Simulation summary

triclinic AlIn<sub>3</sub>Ga<sub>6</sub>P<sub>10</sub> (aluminum indium gallium phosphide) (P1, #1) by GFN1-xTB (tight binding) => mixing enthalpy with respect to Imm2 In<sub>2</sub>Ga<sub>3</sub>P<sub>5</sub> and Imm2 Al<sub>2</sub>Ga<sub>3</sub>P<sub>5</sub> -36.48 meV per atom